First-principles data

crystal  space group  case  method  remark  result  lab value
S1 Sb2 Se1 Te1  -  2D sheet  DFT (LDA)  doubtful  electron affinity 5.0 eV  -
Al2 O6 Sc1 Y1  P-3m1  (0001) plane strained biaxially by -3%  DFT (LDA)  -  mean electron effective mass 1.10 m_e  -
kyanite (Al$_{2}$SiO$_{5}$)  -  [001] axis strained uniaxially by +3%  SCAN  -  calculated smallest direct gap 6.476 eV  unstrained Al2SiO5 (kyanite, P-1): band gap 9.4 eV (300 K, normal-incidence specular reflectance)
B2 TaRu  Pm-3m  -  DFT (LDA)  doubtful: the cell is unstable against strain in DFT  elastic constant C11 174.4 GPa; elastic constant C12 338.3 GPa; elastic constant C44 89.25 GPa  -
F8 Mn1 Ni3  P2/m  (001) plane strained biaxially by -2.4%  PET-OMat-S (machine-learned potential)  -  energy relative to the unstrained cell 4.966 meV/atom; mean in-plane stress, positive in tension -2.667 GPa  -
LaYAl2O6  R32  -  DFT (LDA)  -  lowest optical phonon at the zone centre (negative if imaginary) -91.46 cm⁻¹; mean electronic relative permittivity 4.480; long-wavelength refractive index (mean over directions) 2.117; birefringence (extraordinary less ordinary index) -0.035  -
Re1 W3  P4/mmm  -  DFT (r2SCAN)  -  volume 16 Å³/atom  -
PbGeO2  P4mm  -  DFT (LDA)  -  mean electron effective mass 0.29 m_e  -
Co1 Mn1 Ni1 Pd1  Pmmm  -  DFT (r2SCAN)  -  density of states within about 0.2 eV of the Fermi level 0.540 states/eV per atom; spin polarisation near the Fermi level -49.33 %; largest spin moment on one atom 3.708 μB  -
Lu1 O7 Sc1 Si2  C2  -  AM05  -  hole mass (harmonic mean over directions) 2.598 m_e  -
gamma-Nb$_{4}$N$_{3}$  -  (001) plane strained biaxially by +3%  AM05  -  density of states within about 0.2 eV of the Fermi level 0.430 states/eV per atom  -
zincblende GaN  F-43m  [001] axis strained uniaxially by +1.6%  revPBE+D3  -  lowest optical phonon at the zone centre (negative if imaginary) 569.1 cm⁻¹  -